ZrTi3V2N6 in Pmm2, No. 25 was studied in PET-MAD-S 1.6 (machine-learned potential) (remark: without LO-TO splitting), where its highest optical phonon frequency at Γ equals 617 cm-1.